Simulation summary

DFT-HSE06 predicts that V3TlO8 (space group P21/m) has a calculated min. direct gap of 2.86 eV, a calculated Eg^SOC of 2.86 eV and a calculated SOC-corrected minimum direct gap of 2.86 eV. DFT-HSE06 predicts that GeAsTe3 (space group P-31m) has a calculated min. direct gap of 0.80 eV, a calculated Eg^SOC of 0.53 eV and a calculated SOC-corrected minimum direct gap of 0.58 eV. r2SCAN+rVV10 predicts that La4N2SeS2 (space group C2/m) has a calculated min. direct gap of 1.20 eV. DFT-HSE06 gives Tl2CrU2S6 (space group C2/m) a calculated min. direct gap of 0.56 eV. DFT-HSE06 gives MnLiAs (space group P4/nmm) a calculated min. direct gap of 1.94 eV. r2SCAN+rVV10 gives LiK5As2 (space group P63/mmc) a calculated min. direct gap of 0.70 eV. DFT-HSE06 gives PN2H (space group P2/c) a calculated min. direct gap of 6.43 eV and a calculated Eg^SOC of 6.42 eV. DFT-HSE06 gives HfPb3Li2S6 (space group C2/m) a calculated min. direct gap of 2.22 eV, a calculated Eg^SOC of 1.63 eV and a calculated SOC-corrected minimum direct gap of 1.85 eV. DFT-HSE06 gives CeI2F (space group P63/mmc) a calculated min. direct gap of 3.57 eV. DFT-HSE06 predicts that BaK4Si3O9 (space group Ama2) has a calculated min. direct gap of 6.05 eV and a calculated Eg^SOC of 6.04 eV. DFT-HSE06 predicts that CdLi2GeCl6 (space group R3) has a calculated min. direct gap of 4.35 eV and a calculated Eg^SOC of 4.10 eV. DFT-HSE06 predicts that SnHg3O2F6 (space group P-3m1) has a calculated min. direct gap of 3.53 eV, a calculated Eg^SOC of 3.32 eV and a calculated SOC-corrected minimum direct gap of 3.32 eV. DFT-HSE06 predicts that MnBaTlCl5 (space group C2/c) has a calculated min. direct gap of 5.40 eV and a calculated Eg^SOC of 5.04 eV. DFT-HSE06 gives Fe2Sr3O5 (space group Cmmm) a calculated min. direct gap of 2.32 eV. DFT-HSE06 predicts that AmI2 (space group P21/c) has a calculated min. direct gap of 2.47 eV. DFT-r2SCAN predicts that CeRb2F6 (space group Immm) has a calculated min. direct gap of 2.90 eV. DFT-HSE06 predicts that CoAgCsCl4 (space group P21/m) has a calculated min. direct gap of 4.09 eV. DFT-HSE06 gives RbAgPb2Br6 (space group R3) a calculated min. direct gap of 3.46 eV, a calculated Eg^SOC of 2.32 eV and a calculated SOC-corrected minimum direct gap of 2.38 eV. DFT-HSE06 gives La4SrBaO8 (space group Pmc21) a calculated min. direct gap of 4.67 eV and a calculated Eg^SOC of 4.56 eV. DFT-HSE06 gives MnHgCs2Cl6 (space group Fm-3m) a calculated min. direct gap of 1.70 eV and a calculated Eg^SOC of 1.69 eV. DFT-HSE06 gives CrRbF6 (space group R-3) a calculated min. direct gap of 2.85 eV. DFT-HSE06 gives Nb3Cs2O5Cl7 (space group C2/c) a calculated min. direct gap of 3.71 eV and a calculated Eg^SOC of 3.68 eV. r2SCAN+rVV10 gives Cr2Se2BrCl (space group Pmm2) a calculated min. direct gap of 0.62 eV. GW (G₀W₀@r2SCAN) predicts that PdRb2F6 (space group Fm-3m) has a calculated min. direct gap of 6.64 eV, a Z factor at the valence band edge of 0.78, a Z factor at the conduction band edge of 0.80, a calculated Eg^SOC of 6.56 eV and a calculated SOC-corrected minimum direct gap of 6.56 eV. DFT-HSE06 predicts that CoCrO4 (space group Cmcm) has a calculated min. direct gap of 2.61 eV. DFT-HSE06 predicts that Na2RhTeO6 (space group R3) has a calculated min. direct gap of 2.07 eV. DFT-HSE06 predicts that K2Rb4SbAs (space group P-6m2) has a calculated min. direct gap of 0.74 eV, a calculated Eg^SOC of 0.59 eV and a calculated SOC-corrected minimum direct gap of 0.61 eV. DFT-HSE06 predicts that FrGa(SO4)2 (space group P-3) has a calculated min. direct gap of 6.97 eV, a calculated Eg^SOC of 6.80 eV and a calculated SOC-corrected minimum direct gap of 6.97 eV. DFT-HSE06 predicts that RhAgLi2Cl6 (space group R3) has a calculated min. direct gap of 3.00 eV and a calculated Eg^SOC of 2.92 eV. DFT-HSE06 gives CsK2ZrCl8 (space group P2/m) a calculated min. direct gap of 1.61 eV. r2SCAN+rVV10 gives MnSr2Te3 (space group Pnma) a calculated min. direct gap of 1.63 eV and a calculated Eg^SOC of 1.53 eV. DFT-HSE06 gives ZrPb3Na2S6 (space group C2/m) a calculated min. direct gap of 2.11 eV, a calculated Eg^SOC of 1.72 eV and a calculated SOC-corrected minimum direct gap of 1.85 eV.